Computed values

When BeMnF6 [P21/m] is calculated with r2SCAN, the ρ$_{calc}$ is 2.91 g/cm3, the energy above the convex hull of competing phases is 17 meV per atom and the atomisation energy per atom is 4.44 eV per atom. When Ba3La2Sb4 [Pnma] is calculated with r2SCAN, the V/N is 38 Å³ per atom. When Li2Cu2O3 [C2] is calculated with r2SCAN, the magnetization M is 0.0 μB/atom. We ran r2SCAN on YScFe$_{2}$CoIr [Cm] and found that its calculated band gap E$_{g}$ is 0.0 eV. When In$_{3}$C [Pmma] is calculated with r2SCAN, the V/N is 23 Å³ per atom. We ran r²SCAN+rVV10 on SmPtGeBr$_{7}$ [C2/m] and found that its E$_{form}$ is -1.2 eV per atom. We ran PBEsol+DMFT at 600 K on BaRuF5 [P21/c] and found that its proportion of the DMFT states at the poorer bandgap edge belonging to one kind of magnetic ion is 88 %. When Y$_{2}$Mn$_{4}$C$_{5}$ [C2/m] is calculated with r2SCAN (remark: the magnetic order is undecided), the maximum local magnetic moment is 2.56 μB, the saturation magnetization is 0.44 T, the Fermi-level spin polarization magnitude is 10 % and the E(lowest non-FM order) − E(FM) is -80 meV per magnetic atom. We ran r2SCAN on PtGa$_{2}$ [Pnma] and found that its incompressibility is 136 GPa. We ran r²SCAN+U on CaCu₃HfTc₃O₁₂ [P1] and found that its maximum local magnetic moment is 1.54 μB and its saturation magnetization is 0.00 T. When Ti$_{2}$VN$_{3}$ [P2/c] is calculated with r2SCAN, the maximum local magnetic moment is 1.35 μB, the saturation magnetization is 0.00 T, the Fermi-level spin polarization magnitude is 0.00 % and the E(lowest non-FM order) − E(FM) is -193 meV per magnetic atom. When the (001) surface plane of Mn$_{3}$FeB$_{2}$ [Fmm2] is calculated with r2SCAN, the surface energy σ is 2.7 J/m2. We ran r²SCAN+rVV10 on BiSbF [P2$_{1}$/c] and found that its V/N is 25 Å³ per atom. When Y$_{2}$Mg$_{3}$As$_{2}$N$_{2}$ [R$\bar{3}$m] is calculated with r²SCAN+rVV10, the ρ$_{calc}$ is 4.55 g/cm3, the energy above the convex hull of competing phases is 366 meV per atom and the atomisation energy per atom is 4.32 eV per atom. When Ca$_{7}$LaCo$_{8}$N$_{8}$ [P$\bar{4}$m2] is calculated with r2SCAN, the E$_{form}$ is -0.7 eV per atom. We ran r2SCAN on Ca$_{2}$Gd$_{2}$O$_{5}$ [Cmcm] and found that its magnetization M is 0.0 μB/atom.